## O at the Σ13 (320)[001] symmetric tilt grain boundary in fcc Cu, one solute atom per 0.69 nm²
RPBE results
remark: only its sign in r2SCAN was checked against measurements
Rice-Wang change in the work of separation per solute atom (negative if embrittling) (solute at its most stable site on either fracture surface): -1.05 eV

## carbon at the Σ5 (310)[001] symmetric tilt grain boundary in bcc molybdenum, one solute atom per 0.78 nm²
GGA-PBEsol results
remark: only its sign in r2SCAN was checked against measurements
Rice-Wang change in the work of separation per solute atom (negative if embrittling) (solute at its most stable site on either fracture surface): -0.11 eV